At the MACE-MPA-0 (machine-learned potential) level, B₈AsP₃Sb₄ [I4̄m2] shows a polycrystalline longitudinal sound velocity of 6.237 km s⁻¹, an aggregate shear-wave velocity V_S of 3.107 km s⁻¹ and a Θ_D (elastic) of 418.9 K. According to DFT (r2SCAN), Si substituting for As (site 1 of 4) in Ga5PAs4 [Cm] (1 in 20) has a unit-cell parameter a of 13.17 angstrom, a unit-cell edge length b of 3.975 angstrom, a length of lattice vector c of 9.723 angstrom, a mean dopant-site bond length (CN = 4) of 2.377 angstrom and a per-atom volume change ΔV/V_0 of -0.146 %. According to DFT-LDA, the (100) facet of PtBi₂ [I4/mmm] (thickness t = 8.5 Å) (remark: doubtful: it includes the strain energy of another functional's geometry) has a γ_surf of 0.76 J/m2. According to DFT (PBEsol), Cd substituting for Cu in LiCuBr2 [Pmn21] (25% Cd) has a unit-cell parameter a of 4.065 angstrom, a length of lattice vector c of 6.779 angstrom and a mean dopant-site bond length (CN = 4) of 2.859 angstrom. At the DFT (PBE) level, PdPt₂Ni [Pmmm] shows a magnetization M of 0.41 μB per atom. At the RPBE level, the (100) surface of beta-Ga2O3 [C2/m] (6.0 Å film) shows an ionisation energy of 6.88 eV. At the DFT (PBEsol) level, TiWAsP [Imm2] shows a unit-cell parameter a of 3.266 angstrom, a unit-cell edge length b of 3.302 angstrom, a length of lattice vector c of 11.26 angstrom, a volumetric mass density of 9.233 g/cm³, an average nearest-neighbor distance ⟨d_NN⟩ of 2.481 angstrom and a shortest nearest-neighbor distance of 2.459 angstrom. At the DFT (r2SCAN) level, a sheet of MgSnGe2O4 (remark: doubtful) shows an ionisation energy of 5.45 eV. At the rev-vdW-DF2 level, a nanosheet of hexagonal MoTe₂ (2-layer slab) shows an energy of cleavage of 0.35 J/m2. According to DFT (PBEsol), antimony on the germanium site (Sb_Ge) (next to 1 Ge and 3 Si) in GeSi₂ [P1] (1 of 8 replaced) has a unit-cell parameter a of 3.919 angstrom, a unit-cell edge length b of 6.776 angstrom, a length of lattice vector c of 10.31 angstrom, a mean dopant-site bond length (CN = 4) of 2.576 angstrom and a per-atom volume change ΔV/V_0 of 1.490 %. At the DFT (PBE) level, fluorine on the oxygen site (F_O) in NaCl-type LaO (1 of 16 replaced) shows a DOS within ~0.4 eV of E_F of 0.471 states/eV per atom. At the DFT-LDA level, a neutral silicon vacancy (V_Si) in 3C-SiC (54 atoms per supercell) shows a calculated widest gap in the density of states around E_F of 0.508 eV and a calculated occupied-unoccupied gap of 0.000 eV. Measurements on undoped SiC (3C, F-43m) find a band gap of 2.23 eV (300 K).